{"formula": "grain boundary diffusion of Be along the Σ5 (210)[001] symmetric tilt grain boundary in fcc Rh", "xc": "r²SCAN", "remark": "this method missed its lab check", "substitutional beryllium energy relative to the most stable beryllium state there [eV]": 0.62, "relative stability of the Be interstitial/interstitialcy (energy above the lowest-energy Be state there) [eV]": 0.00}